DFT results

Q: What does r²SCAN give for CuTi₃₆N₂₄ (space group Pmmm, orthorhombic) (no spin)?
A: The V/N is 11.3 Å^3/atom.